Calculated properties

Crystal & Case & Functional & Remark & Result \\
\hline
bond scission step AlI3* → AlI2* + I* on the Al/Co-terminated (110) facet of CoAl at an initial coverage of 6.6 Cl* per nm² & A = 0.91 nm² & harmonic transition-state theory on RPBE//rev-vdW-DF2 & the layer rearranges into a higher form than its reference, and a lower one may exist; the saddle has no imaginary mode on a rigid slab; may be too fast, as any rise to the separated fragments isn't counted; the reactant is unbound in this method, so this means little & log10 of the forward rate constant in s⁻¹ (200 °C) 4.1; log10 of the forward rate constant in s⁻¹ (300 °C) 5.6; log10 of the forward rate constant in s⁻¹ (400 °C) 6.6 \\
gaseous Se(OEt)2 & name: diethoxoselenium & binary-encounter-Bethe (BEB) theory on G0W0 levels//ωB97X-D3(BJ) & this method missed its lab check & peak total electron-impact ionization cross section 19.4 Å² \\
4H-SiC & arsenic substituting for silicon adjacent to beryllium substituting for silicon, 4H polytype, charge -1, on the Si site with 4 C at 1.89 to 1.90 Å, atom: Be with 4 C at 1.88 to 1.91 Å, part of the defect & r²SCAN ΔSCF & such values missed their lab check, which had only other elements & core-level Be 1s binding-energy shift (relative to Be on Si's site at charge -2) 0.41 eV \\
F-terminated α-Al2O3(0001) (15.3 F/nm²) & ligand transfer F* + SiCl(CH3)3 → Cl* + SiF(CH3)3, which hands Cl to a top Al atom (originally bonded to 3 O and 3 F), cell area 1.37 nm² & HSE06-D3(BJ)//r²SCAN+rVV10 & not checked against measurements; a surface atom is also pulled from its site & reaction energy (from the separated reactants to the adsorbed products, before desorption) 1.40 eV \\
reaction RuCp2* → Ru(cyclo[CCHCHCHCH])(Cp)* + H* on Ru(0001) precovered with 3.8 CO per nm² & A = 1.59 nm² & harmonic transition-state theory on rev-vdW-DF2 & this method missed its lab check on clean surfaces' barriers; may be too fast, as any rise to the separated fragments isn't counted & log10 of the forward rate constant in s⁻¹ (200 °C) 10.9; log10 of the forward rate constant in s⁻¹ (300 °C) 11.2; log10 of the forward rate constant in s⁻¹ (400 °C) 11.5 \\
the reaction Ir(MeCp)(chd)* → Ir(chd)* + (MeCp)* on Ir(111) precovered with 7.4 O per nm² & 1.61 nm² cell, chd: 1,3-cyclohexadiene & r²SCAN+rVV10//rev-vdW-DF2 & the same calculation in rev-vdW-DF2 missed its lab check on clean surfaces' barriers; an adsorbed state may be short-lived; the path may rise further; only an estimate, as no saddle converged & activation barrier from the adsorbed reactant 1.02 eV \\
amorphous Ga-Zn oxide (Ga:Zn = 1:2) & interstitial H (charge -1) & r2SCAN meta-GGA & not checked against measurements; a learned potential made the glass; with the core hole its sign may differ; some sites include a lasting rearrangement of the glass; most sites probably have a lower form & scatter (1σ) of the initial-state O 1s binding-energy shift (among 29 sites, each averaged over the O within 4 Å of the defect, relative to the same atoms without it) 0.12 eV \\
aqueous conversion of [Hg(C3H2O4)2(H2O)]²⁻ (distorted seesaw, singlet, ligand bound by 3 carboxyl O) to [Hg(C3H2O4)2]²⁻ (tetrahedral, singlet, ligand bound by 4 carboxyl O) & balanced by liquid water; ligand, in any protonation state: malonate & LC-ωPBE-D3(BJ)/SMD//B3LYP-D4 with no outer waters & not checked against measurements & standard Gibbs energy change at 25 °C -2.9 kJ/mol \\
substitutional Mn at the Co site of the coincident-site heterointerface between Si-terminated CoSi2(111) and a two-layer graphene stack & substituting for Co 2.4 Å from the interface plane, one solute atom per 1.10 nm², matched at 3:7 surface cells, rotated by 10.9°, graphene strained by 0.1% and 0.1% & r²SCAN+rVV10 & not checked against measurements; an idealized interface, with no sites tried inside the graphene & segregation energy from a substitutional site in bulk CoSi2 (negative if bound) -0.45 eV \\
InGaZnO4 (R3m) with Sc on 11.1% of the Zn sites (1.4×10²¹ cm⁻³) & crystal with Ga and Zn in separate layers, periodic array of neutral dopants, at the undoped r2SCAN lattice, no spin-orbit coupling & TASK on r²SCAN geometries & not checked against measurements & mean energy of the Sc d level in the conduction band (above the valence band edge) 5.97 eV; bottom of the Sc d level in the conduction band (above the valence band edge) 5.78 eV; top of the Sc d level in the conduction band (above the valence band edge) 6.14 eV; filling of the Sc d level in the conduction band 0.0 %; share on Sc of the Sc d level in the conduction band 69 % \\
amorphous Ga-Zn oxide (Ga:Zn = 1:1) & O atom (neighbours Ga at 1.83 Å (which has 4 O), Ga at 1.87 Å (4 O), Ga at 2.18 Å (6 O); 2.01 Å from the defect) at an O vacancy (charge +2; the missing O was bonded to 2 Ga and 1 Zn; nearest metals Zn at 1.6 Å, Ga at 2.2 Å, Ga at 2.6 Å, Zn at 3.2 Å and Ga at 3.3 Å) & r2SCAN meta-GGA & not checked against measurements; a learned potential made the glass; includes a lasting rearrangement of the glass; without the cell's charged background, about 0.2 eV higher per unit of positive charge; with the core hole its sign may differ & initial-state O 1s binding-energy shift (relative to its element's mean in the defect-free film) 0.40 eV; initial-state O 1s binding-energy shift (relative to the same atom without the defect) 1.04 eV \\
uncovered In0.5Ga0.5As (110) crystal face & etch step CH3F(g) → CH3 (on 1 As) + F (on 1 Ga) (CH3F breaking its C-F bond), in-plane cell area of 1.46 nm² & transition-state theory on RPBE//r²SCAN+rVV10 & not checked against measurements; the alloy is an ordered stand-in & log10 of the rate of crossing the barrier in s⁻¹ (from the gas at 1 Torr, per free site, 25 °C) -14.1; log10 of the rate of crossing the barrier in s⁻¹ (from the gas at 1 Torr, per free site, 250 °C) -7.3; log10 of the rate of crossing the barrier in s⁻¹ (from the gas at 1 Torr, per free site, 600 °C) -3.5 \\